When SiGe5N8 (space group I-4) is calculated with DFT (PBEsol), the mean electronic relative permittivity is 5.596.
We ran r2SCAN meta-GGA on Al3GaP3As (space group Cm) and found that its mean electronic relative permittivity is 8.066 and its long-wavelength refractive index (mean over directions) is 2.840.
We ran DFT (PBEsol) on HfTi3O8 (space group Immm) and found that its mean electronic relative permittivity is 7.036 and its long-wavelength refractive index (mean over directions) is 2.653.
When YSc2InN4 (space group I-4m2) is calculated with DFT (PBEsol) (remark: doubtful), the mean electronic relative permittivity is 10.67 and the long-wavelength refractive index (mean over directions) is 3.267.